{"compound": "FeSi-type cobalt monosilicide", "system": "palladium incorporated on the cobalt sublattice, 1 of 16 replaced", "method": "MACE-MPA-0 (machine-learned potential)", "substitution energy [eV]": 0.8}